Simulation summary

DFT-PBEsol gives an atomically thin sheet of NiP2SnSe6 in C2 (1 layer) (remark: doubtful: it includes the strain energy of another functional's geometry) a formation energy from the elements of -0.12 eV per atom.
DFT-r2SCAN predicts that LaAl2Ge2 in P-3m1 (remark: doubtful: it includes the strain energy of another functional's geometry) has a formation energy from the elements of -0.54 eV per atom.
DFT-PBE gives In6SbP3As2 in P3m1 a formation energy from the elements of -0.19 eV per atom.
DFT (LDA) gives Zn5Se4Te in I-4m2 (remark: doubtful: it includes the strain energy of another functional's geometry) a formation energy from the elements of -0.48 eV per atom.
r2SCAN+rVV10 gives an atomically thin sheet of Ti3SnS8 in P-3m1 (1 layer) a formation energy from the elements of -1.20 eV per atom.
DFT-PBEsol gives GeSiO4 in P21/c a formation energy from the elements of -2.29 eV per atom.
DFT-r2SCAN predicts that α-WB in I41/amd has a formation energy from the elements of -0.37 eV per atom. In the lab, it shows a formation enthalpy of -17 kcal/mol (298 K).
DFT (LDA) gives CrWCN in Pmm2 (remark: doubtful: it includes the strain energy of another functional's geometry) a formation energy from the elements of -0.47 eV per atom.
DFT (LDA) predicts that Ge6Se7S5 in P1 (remark: doubtful: it includes the strain energy of another functional's geometry) has a formation energy from the elements of -0.27 eV per atom.
PET-OMAD-S (machine-learned potential) predicts that GeSi3 in P2/m has a formation energy from the elements of 0.01 eV per atom.
SevenNet-0 (machine-learned potential) gives LaY2NbO7 in Cmcm a formation energy from the elements of -3.33 eV per atom.
PBE+D3(BJ) predicts that an atomically thin sheet of MgSn3O4 in Pmm2 (1 layer) has a formation energy from the elements of -1.46 eV per atom.
rev-vdW-DF2 gives Al2AsSb in P3m1 (remark: doubtful: it includes the strain energy of another functional's geometry) a formation energy from the elements of -0.32 eV per atom.
DFT-PBE predicts that Hf2ZrNbTi4Si8 in Pmm2 has a formation energy from the elements of -0.47 eV per atom.
SevenNet-l3i5 (machine-learned potential) gives Mg3Ni20B6 in Fm-3m a formation energy from the elements of -0.32 eV per atom.
r2SCAN+D3(BJ)-ATM gives CdH2 in Fm-3m a formation energy from the elements of 0.51 eV per atom.